{"formula": "TiTaO3N", "sg": "P21/c", "xc": "r²SCANh", "calculated smallest direct gap [eV]": 3.27, "calculated E_g (with SOC) [eV]": 3.27, "density [g cm⁻³]": 7.94, "E_compound − E_competing phases [meV/atom]": 56}